DFT results

1. trigonal Hf₂Se₃Te (P3m1), neutral selenium vacancy (site 4 of 6), 36-atom cell: HSE06+D3(BJ) electronic DOS in a window of about ±0.4 eV centered on the Fermi energy 0.275 states/eV per atom